First-principles data

When LaCaNaBr$_6$ (P312) is calculated with AM05, the hole effective mass m$_h$* harmonically averaged over directions is 1.103 m_e, the Hill shear modulus is 8.71 GPa, the E$_{VRH}$ is 23.35 GPa, the stiffness matrix element C11 is 34.02 GPa and the stiffness matrix element C12 is 19.30 GPa.
When GaAl5As6 (Pmm2) (+1.5% biaxial strain in the (001) plane) is calculated with GGA-PBE, the hole effective mass m$_h$* harmonically averaged over directions is 0.187 m_e, the E$_{strain}$ is 3.370 meV/atom and the ⟨σ$_∥$⟩ (tension positive) is 1.523 GPa.